Computed values

- amorphous InGaZnO4, In atom (bonded to 5 O at 2.10 to 2.21 Å), defect-free quenched configuration #5: r2SCAN with semicore states (remark: such values missed their lab check, which had only other elements; a learned potential made the glass) C_Q (e²qQ/h) of ¹¹⁵In 142 MHz